Calculated properties

crystal, system, functional, remark, thermodynamic charge-state transition energy (+1/0) measured from the valence band top of amorphous InGaZn4O7 [eV]
near-interface In_Hf in an a-HfO2/a-InGaZn4O7 stack, "distance to interface 2 = 6.0 Å, in a-HfO2, O coordination number 6", TASK, one site in one model; a metastable level in HSE06; involves a charge at which the stack's own anions bond to each other; the same calculation in HSE06 missed its lab check, 0.85